Simulation summary

According to WC, Co2Pt2PdNi (C2/m) has a density of states within about 0.2 eV of the Fermi level of 1.100 states/eV per atom, a spin polarisation near the Fermi level of -58.49 % and a largest spin moment on one atom of 1.964 μB.

According to GGA-PBE, Hf4C3N (R-3m) has a density of states within about 0.2 eV of the Fermi level of 0.152 states/eV per atom.

At the DFT-LDA level, HfS₃TeW (P3m1) (lattice parameters set to WMoS₃Te values) shows a density of states within about 0.2 eV of the Fermi level of 0.604 states/eV per atom.

At the DFT-LDA level, S₄SnZr (P4̄m2) (under 4 GPa) (remark: doubtful) shows a density of states within about 0.2 eV of the Fermi level of 0.120 states/eV per atom.

According to PW91, Pd3In5Al (P3m1) has a density of states within about 0.2 eV of the Fermi level of 0.362 states/eV per atom.

According to r²SCAN, N₃Ta₅Ti (Cm) has a density of states within about 0.2 eV of the Fermi level of 0.294 states/eV per atom.

According to r²SCAN, NbRu₂Ti (P4/mmm) has a density of states within about 0.2 eV of the Fermi level of 0.695 states/eV per atom and a mean Fermi velocity of 3.677 10⁵ m/s.

According to r²SCAN, CuP₂Sn (I4̄2d) has a density of states within about 0.2 eV of the Fermi level of 0.515 states/eV per atom.

According to rVV10, C₂Ge₃Si (P3m1) has a density of states within about 0.2 eV of the Fermi level of 0.297 states/eV per atom.

At the PBE+D3(BJ) level, BaCuO₄Sn (I4mm) (remark: doubtful) shows a density of states within about 0.2 eV of the Fermi level of 0.143 states/eV per atom.

At the optB88-vdW level, AgO₆SbV₂ (R3) shows a density of states within about 0.2 eV of the Fermi level of 0.630 states/eV per atom, a spin polarisation near the Fermi level of 100 % and a largest spin moment on one atom of 1.283 μB.

According to optB88-vdW, Ge₂IrNi₃Si₂ (I4mm) (under uniaxial strain of -3% in the [110] direction) has a density of states within about 0.2 eV of the Fermi level of 0.223 states/eV per atom.